Q: What does r2SCAN, with a core hole give for SbTe5 (space group P2/m)?
A: The average Te 3d5/2 binding energy (core-hole method) is 572.51 eV and the largest Te 3d5/2 core-level shift between any two sites is 0.90 eV.